Simulation summary

- w-aluminium nitride, Tc_Al, charge +2, spin 1, about C3v symmetry, nucleus: Al with 4 N at 1.86 to 1.97 Å, 3.07 Å from the atom with the most spin, mean of 3 alike: r2SCAN on HSE06 geometries ²⁷Al CQ 10.3 MHz, spin density integrated over the atom's Voronoi cell 0.011 electrons
- α-aluminum(III) oxide (R-3c, #167), Zn_Al-Ge_Al pair, charge +1, spin 1/2, about C1 symmetry, nucleus: Al with 6 O at 1.85 to 1.95 Å, 1.86 Å from the atom with the most spin: HSE06 hybrid DFT ²⁷Al CQ -1.89 MHz, quadrupolar asymmetry parameter ηQ 0.74, spin density integrated over the atom's Voronoi cell -0.003 electrons, integrated s spin density inside the atomic PAW sphere -0.001 electrons, p-orbital spin population in the atom's PAW sphere -0.001 electrons, d-projected spin magnetization within the atom's PAW sphere -0.001 electrons